Crystal, Symmetry, Theory, Result
monoclinic ordered Na0.5Li0.5SbS2, C2, DFT-r2SCAN, hole mass (at 7° from a) 0.23 m_e; hole mass (along b) 0.30 m_e; hole mass (at 7° from the normal to the ab plane) 0.74 m_e
monoclinic CsSe3SnTl, C2/m, r2SCAN+rVV10, energy above hull 5 meV/atom; cohesive energy 3.24 eV/atom; density 5.47 g/cm³; formation energy with spin-orbit coupling -0.767 eV/atom
FeCo7, Fmmm, DFT-r2SCAN, states at the Fermi level per eV per atom of its element (Fe 3d) 0.41; states at the Fermi level per eV per atom of its element (Co 3d) 0.51
tetragonal CuTi2Zn, P4/mmm, DFT-r2SCAN, width of hyperbolic range 0.00 eV; mean interband ε2 from 800 to 2500 nm 30
HfZrAuN, Cmcm, DFT-r2SCAN, interband ε2 (0.5 eV) 39; interband ε2 (0.75 eV) 35; interband ε2 (1 eV) 29; interband ε2 (1.25 eV) 27; interband ε2 (1.5 eV) 28; interband ε2 (2 eV) 22
monoclinic Cu3Ni2Pt2, C2/m, DFT-r2SCAN, calculated band gap 0.00 eV
monoclinic AlPtScSi, C2/m, DFT-r2SCAN, nearest neighbours (Si–Si) 2.42 Å; nearest neighbours (Pt–Si) 2.49 Å; nearest neighbours (Pt–Al) 2.54 Å; nearest neighbours (Sc–Pt) 2.75 Å
Rb2Sr(SeO3)2, R-3m, DFT-r2SCAN, r2SCAN gap without the coupling 4.78 eV
tetragonal BiMgNi, P4/nmm, DFT-r2SCAN, nearest neighbours (Mg–Ni) 2.67 Å; nearest neighbours (Ni–Bi) 2.73 Å
tetragonal GeLaY, I4/mmm, DFT-r2SCAN, interband ε2 (3 eV) 11; interband ε2 (5 eV) 11
tetragonal Br4CsGeTl, I4mm, r2SCAN+rVV10, field gradient Vzz (Cs) -0.71 ×10²¹ V/m²; field gradient's asymmetry (Cs) 0.00; quadrupole coupling size (Cs) 0.059 MHz; highest NQR line (Cs) 0.013 MHz; field gradient Vzz (Tl) -14.5 ×10²¹ V/m²; field gradient's asymmetry (Tl) 0.00
Ti2MoCu, P4/mmm, DFT-r2SCAN, states at the Fermi level per eV per atom of its element (Ti 3d) 1.05; states at the Fermi level per eV per atom of its element (Mo 4d) 0.68; states at the Fermi level per eV per atom of its element (Cu 3d) 0.17
orthorhombic Ca2Ge3Ir, Fmmm, DFT-r2SCAN, reflectance (450 nm) 42 %; reflectance (550 nm) 39 %; reflectance (633 nm) 50 %; reflectance (650 nm) 51 %
monoclinic Cu2F8Pd, C2/m, r2SCAN+U+rVV10, "electrons per atom (filled shells, Cu 3d) 9.1; band centre from the valence band top (filled shells, Cu 3d) -2.38 eV; electrons per atom (filled shells, Pd 4d) 7.5; band centre from the valence band top (filled shells, Pd 4d) -3.36 eV; electrons per atom (filled shells, F 2p) 5.6; band centre from the valence band top (filled shells, F 2p) -2.66 eV"
monoclinic CoNiRh, P21/m, DFT-r2SCAN, "electrons per atom (filled shells, Co 3d) 7.7; band centre from the Fermi level (filled shells, Co 3d) -2.99 eV; electrons per atom (filled shells, Ni 3d) 8.8; band centre from the Fermi level (filled shells, Ni 3d) -2.31 eV; electrons per atom (filled shells, Rh 4d) 8.3; band centre from the Fermi level (filled shells, Rh 4d) -3.10 eV"
kappa-Hf9SW4, -, DFT-r2SCAN, formation energy -0.31 eV per atom